According to r²SCAN+U, LaFe3(BO3)4 (R32) has a bulk modulus B of 174 GPa. According to r²SCAN+rVV10, MnSb<sub>2</sub>Se<sub>4</sub> (C2/m) has a bulk modulus B of 29 GPa. At the r2SCAN level, Gd3Sc2Al3O12 (P1) shows a bulk modulus B of 199 GPa. Experimentally, Gd3Sc2Al3O12 (garnet, Ia-3d) has a bulk modulus of 191.6 GPa. At the r2SCAN level, NdIr2Si2 (P4/nmm) shows a bulk modulus B of 186 GPa. According to r²SCAN+rVV10, BiIn3Te2 (P-3m1) has a bulk modulus B of 50 GPa. According to r2SCAN, Ni<sub>4</sub>Cu<sub>3</sub>YO<sub>12</sub> (Im-3) has a bulk modulus B of 227 GPa. At the r2SCAN level, LaThN2 (R-3m) shows a bulk modulus B of 155 GPa. At the r²SCAN+rVV10 level, AgGePS (Pca2<sub>1</sub>) shows a bulk modulus B of 66 GPa.